compound & symmetry & case & method & result \\
\hline
cubic columbium (Nb) & Im$\bar{3}$m & diffusion of interstitial silver & DFT-r2SCAN & net atomic charge of Ag from Bader analysis, lowest-energy state -1.20 e; local magnetic moment on Ag in the most stable configuration 0 μB; relaxation volume Ω$_{rel}$ of the lowest-energy state 26.5 Å3; shortest Ag-Nb distance in the lowest-energy state 2.42 Å \\
orthorhombic titanium monosilicide (TiSi) & Pnma & vacancy-mediated migration of silver, on Si's site, paired with a vacancy of Si, axes b < c < a & DFT-r2SCAN & net atomic charge of Ag from Bader analysis, lowest-energy state -1.26 e; local magnetic moment on Ag in the most stable configuration 0 μB; relaxation volume Ω$_{rel}$ of the lowest-energy state 4.4 Å3; shortest Ag-Si distance in the lowest-energy state 2.44 Å; shortest Ag-Ti distance in the lowest-energy state 2.66 Å \\